{"compound": "Y2CrFe3Co2C2", "space_group": "Fmmm", "method": "DFT (PBEsol)", "mixing enthalpy with respect to P4/mmm YFe2CoC and P4/mmm YCr2CoC [meV atom⁻¹]": -0.468, "ν (Hill average)": 0.283, "longitudinal sound velocity vl (polycrystalline) [km s⁻¹]": 6.154, "transverse acoustic velocity vT in polycrystalline form [km s⁻¹]": 3.386, "θD from the mean sound velocity [K]": 493.1}